Calculated properties

| crystal | space group | theory | result |
|---|---|---|---|
| Ho(SeO3)Cl | Pnma | r2SCAN meta-GGA | energy separation between the two highest valence bands 0.00 eV |
| Ba2V(BO3)2 | C2/m | r²SCAN+U | maximum spin moment within an atomic sphere 2.28 Bohr magnetons |